Crystal & Symmetry & System & Theory & Result \\
\hline
Au₆MgCu₇ & Amm2 & - & hybrid DFT (HSE06) & average DOS within approximately ±0.4 eV of the Fermi level 0.242 states/eV per atom \\
Sc4PdZnGa2 & R-3m & (11-20) surface, 7.0 Å film & DFT (r2SCAN) & surface energy γ 1.4 J/m2 \\
CaRu₆P₄ & P6̄m2 & substitutional oxygen on the phosphorus site (9-fold site), 1 in every 12 substituted & DFT (r2SCAN) & average DOS within approximately ±0.4 eV of the Fermi level 0.624 states/eV per atom \\
PtPdSi₄ & R3̄m & - & MS-B86bl & average DOS within approximately ±0.2 eV of the Fermi level 0.319 states/eV per atom \\